Simulation summary

GdIr (space group Cmcm), (010) slab | r²SCAN (remark: on (010), next to Gd and Ir) | energy of H2O's fragments side by side in r2SCAN: -2.44 eV
C₄NbZr₃ (space group R-3m), (01-18) slab | r²SCAN (remark: on (01−18), O next to Zr, H to C) | energy of H2O's fragments side by side in r2SCAN: -1.17 eV